amorphous In-Ga-Zn oxide (In:Ga:Zn = 1:3:2), O atom (bonded to 1 In and 2 Ga; 3.63 Å from the defect) at an O vacancy (charge +2; the missing O was bonded to 1 In, 2 Ga and 1 Zn; nearest metals In at 2.0 Å, Ga at 2.3 Å, Zn at 2.4 Å, Ga at 2.4 Å and In at 2.7 Å) by r2SCAN (remark: not checked against measurements; a learned potential made the glass; includes a lasting rearrangement of the glass; without the cell's charged background, about 0.2 eV higher per unit of positive charge; with the core hole its sign may differ) -> initial-state O 1s core-level shift (CLS) from the mean O binding energy in the defect-free film -0.07 eV, initial-state chemical shift of the O 1s XPS binding energy from the same atom's defect-free value -0.07 eV
the aqueous conversion of [GeCl(OH)(H2O)2] (seesaw, singlet) to [GeCl(OH)(H2O)] (trigonal pyramidal, singlet), balanced by liquid water by r2SCAN-D4/SMD//B3LYP-D4 with no outer waters (remark: not checked against measurements) -> standard Gibbs free energy change at 25 °C -14.2 kJ/mol
(110) surface of molybdenum, initially bare, with 10.7 chlorine atoms added per square nanometer, recoil ejection of Cl from the surface, outermost Cl coordinated to 1 Mo of the surface, one run after a 3.488 eV kick straight out along the normal, lateral cell area 0.84 nm², 0 K by r2SCAN molecular dynamics -> maximum attractive force on the departing Cl atom 1.59 eV/Å, outward normal displacement of Cl at peak force 0.58 Å, ejection angle from the surface normal as the Cl clears the surface 0 deg, surface-parallel component of the Cl kinetic energy at escape 0.00 eV, E_kin of the slab at the instant the ejected Cl clears the surface 0.18 eV, Δr_max of the slab atoms as the ejected Cl comes clear 0.30 Å
the reaction Ir(CH2CHCH2)(CO)3* → Ir(CH2CHCH)(CO)3* + H* on Ir(211) precovered with 5.5 H per nm², 1.82 nm² cell by rev-vdW-DF2 (remark: this method missed its lab check on clean surfaces' barriers; it binds differently on the clean surface) -> ΔE_a,app (covered − clean), with gas-phase reference states 0.69 eV
hydrogen interstitial defect in a-In-Sn-O, In/Sn = 5/1, model 5 (155 atoms/cell) by HISS (remark: a learned potential made the glass; the activation energy is too high, to judge by measurements on In-Ga-Zn oxides) -> activation energy for long-range migration out of the deepest trap site, charge +1 1.57 eV
β-Si3N4(0001) with 6.0 NH2 and 6.0 NH per nm², band of the N-H stretch of weakly hydrogen-bonded NH bonded to Ru and Si (one mode per cell) at the reacting site after the step N-H* + RuCp2 → N-Ru(C5H5)* + CpH, 1.5 nm² cell by r2SCAN+rVV10 (remark: not checked against measurements; the product may have lower forms) -> I_IR per cell (E ⊥ surface) 2.9 km/mol
gaseous TaCl2(OH)⁻, doublet, rearranged, anion of: dichloro(hydroxo)tantalum by ωB97M-V//ωB97X-D3(BJ) -> ΔE_elec (quartet − doublet) 0.26 eV
bare Pt(111), O atom (in CO; bonded to C) of reacted Mo(CO)6 (split into C5MoO5 (on Pt) and CO (on Pt)), coverage 0.94 per nm² by RPBE ΔSCF on r2SCAN+rVV10 geometries (remark: its lab check passed, but had no case like this; other products may be lower) -> O 1s binding energy (referenced to the Fermi level, calibrated to one measured line) 532.50 eV
interstitially incorporated Si in amorphous Ru₅₀Ti₅₀, starting positions at the largest voids, after relaxation, mean over sites by r2SCAN (remark: this method missed its lab check; a learned potential made the glass; the glass settled further at some sites; some hops end in hardly any well; single hops understate the barrier to diffusion) -> minimum migration energy for one hop 0.95 eV
V_O near the SiO₂/Si(110) interface, 2.6 Å into the amorphous SiO2 from interface 1, total charge 0, reaction: Si-Si + a free H atom → Si• + H-Si, or a bridge of H by r2SCAN+rVV10 (remark: one path at one site in one model; not checked against measurements) -> reaction energy -1.13 eV
bare NiAl(110) surface, ordered monolayer of the thiol C7H8S (R-SH → RS* + ½ H2, R = benzyl), 3.46 molecules per square nanometre, with 2 in the computational cell by BEEF-vdW on rev-vdW-DF2 geometries (remark: not checked against measurements) -> monolayer formation energy per molecule from the uncoated substrate and the vapor (negative values favorable) -1.22 eV, work function of the bare surface 4.89 eV
amorphous Ga-Zn oxide (Ga:Zn = 2:1), O atom (neighbours Zn at 1.90 Å (which has 4 O), Zn at 1.92 Å (4 O), Zn at 2.02 Å (5 O), Zn at 2.16 Å (5 O); 3.2 Å from the defect) at interstitial H (charge -1; as H on metal; nearest metals Zn at 1.7 Å, Ga at 1.7 Å, Ga at 3.2 Å, Ga at 3.3 Å and Ga at 3.4 Å) by LAK ΔSCF on r2SCAN geometries (remark: not checked against measurements; a learned potential made the glass; usually not the lowest form at this charge; includes a lasting rearrangement of the glass; without the cell's charged background, about 0.2 eV higher per unit of positive charge) -> core-electron binding energy shift ΔCEBE of O 1s from the O mean in the defect-free film -0.62 eV
dissociation of adsorbed AlCl₃ into AlCl₂* and Cl* on the Al/Sc-terminated (111) surface of Al₃Sc at a Cp precoverage of 3.0 nm⁻², surface cell area 2.03 nm² by r2SCAN+rVV10//rev-vdW-DF2 (remark: the same calculation in rev-vdW-DF2 missed its lab check on clean surfaces' barriers; the surface itself rearranges; the saddle has no imaginary mode on a rigid slab; may include a further rebuilding of the surface) -> intrinsic activation energy of the surface step, from the adsorbed reactant 0.38 eV
amorphous In-Ga-Zn-O (In:Ga:Zn = 1:4:1), O atom (bonded to 1 In, 2 Ga and 1 Zn at 1.91 to 2.16 Å), no defects, quench #6 by LAK on r2SCAN geometries (remark: such values missed their lab check; a learned potential made the glass) -> oxygen-17 quadrupolar coupling C_Q -1.44 MHz
gas-phase oxidative addition Ir(hfac)(CO)₂ + NH₃ → IrH(hfac)(NH₂)(CO)₂, hfac: hexafluoroacetylacetonate by PW6B95-D3(BJ)//ωB97X-D3(BJ) (remark: the same calculation in ωB97M-V missed its lab check on transition metals' reaction enthalpies) -> 298 K reaction enthalpy 58.4 kJ/mol
an As vacancy near the interface of HfO2 on GaAs(110), 3.1 Å into the GaAs from interface 1, the upper (110) face of GaAs against HfO2, at a site bonded to 4 Ga by r2SCAN (remark: one site in one model; a metastable level in HSE06; the defect moves or rebonds away from this site; not converged with the cell's size; the same calculation in HSE06 missed its lab check) -> thermodynamic charge-state transition energy (-2/-3) from the valence band top of GaAs 0.55 eV